Computed values

With DFT (PBEsol), we obtain for Mg on Hf's site in a stack of amorphous HfO₂ between TiN(001) electrodes (2.4 Å from the outermost atomic plane of the electrode at interface 1, coordinated by 1 N and 5 O, 8.6×10¹³ cm⁻²) (remark: one site in one model; only its sign was checked against measurements) a ΔΦ_e, positive for increasing effective work function of 0.23 eV.
Calculations on Al on Ta's site in a stack of amorphous Ta2O5 between TiN(001) electrodes with 5.2 more O per nm² (2.8 Å from the electrode's outer plane at interface 1, at a site bonded to 1 N + 6 O, 8.6×10¹³ per cm²) with HSE06 hybrid DFT (remark: one site in one model; includes a wider rearrangement of the stack; only its sign was checked against measurements) yield a ΔΦ_e, positive for increasing effective work function of -0.01 eV.
Calculations on F interstitial in an Ru(0001)/amorphous Al₂O₃/Ru(0001) stack (in the electrode, 3.5 Å from interface 2, 10.5×10¹³ cm⁻²) with HSE06 hybrid DFT (remark: one site in one model; run without spin; only its sign was checked against measurements) yield a ΔΦ_e, positive for increasing effective work function of -0.06 eV.